First-principles data

compound  system  functional  remark  result
gaseous Ru(CO)3(PMe3)  name: tricarbonyl(trimethylphosphine)ruthenium  G0W0@ωB97X-D3(BJ)//ωB97X-D3(BJ)  not checked against measurements  binding energy of occupied level 19, counted from the highest, with levels of like energy grouped 33.4 eV; binding energy of occupied level 20, counted from the highest, with levels of like energy grouped 34.2 eV
second transition state in the aqueous cleavage of the Si-O bond of Si(CH3)2(OH)-OSiH3 (a cluster model of a low-k organosilicate) by HO2⁻ (keeping its O-O bond)  3 further explicit waters, etchant at 1 mol/L, associative path; at this point: Si-O breaks  ωB97M-V/SMD//B3LYP-D4  -  Si(central)–O(leaving) Wiberg index 0.20; intrinsic atomic orbital (IAO) charge on the Si center 1.66 e; IAO-derived partial atomic charge on the O being displaced -1.02 e
amorphous ternary oxide containing indium and zinc in a mole ratio of 1 to 1  In atom (bonded to 6 O; 3.65 Å from the defect) at an O vacancy holding two H (charge +2; as one H on metal and a hydroxyl; the missing O was bonded to 2 In and 2 Zn; nearest metals Zn at 1.9 Å, In at 2.1 Å, Zn at 2.6 Å, In at 3.0 Å and In at 3.6 Å)  r2SCAN meta-GGA  not checked against measurements; a learned potential made the glass; without the cell's charged background, about 0.2 eV higher per unit of positive charge; with the core hole its sign may differ  initial-state ΔBE(In 1s) vs. the In mean in the defect-free film -0.16 eV; In 1s binding energy shift in the initial-state approximation, relative to the same atom without the defect -0.06 eV
a-InGaZnO₄ (cooling rate 3 K/ps)  In atom (bonded to 6 O; to 5 O without the defect; 2.50 Å from the defect) at interstitial H (charge -1; as a hydroxyl; nearest metals Zn at 2.5 Å, In at 2.5 Å, Zn at 2.5 Å, In at 2.6 Å and Zn at 2.6 Å)  r2SCAN meta-GGA  such values missed their lab check, which had only other elements; a learned potential made the glass; it may ionize in a larger cell; metals trap two of the electrons, and in HSE06 such forms are almost never as stable as charge +1; includes a lasting rearrangement of the glass  ¹¹⁵In quadrupolar coupling constant C_Q -188 MHz; asymmetry ηQ of the quadrupole coupling tensor 0.83